First-principles data

Formula, Symmetry, System, Functional, Lowest optical phonon at the zone centre (negative if imaginary) [cm⁻¹]
trigonal In2AlAs2Sb, No. 156, -0.8% biaxial strain in the (0001) plane, DFT-r2SCAN, 34.27
LiNbO2, P63/mmc, +2% biaxial strain in the (0001) plane, MACE-MPA-0 (machine-learned potential), 59.56
tetragonal HfNbC2, No. 123, -, PET-OMat-S (machine-learned potential), 185.2
trigonal Te, No. 152, at 3 GPa, DFT (LDA), 79.82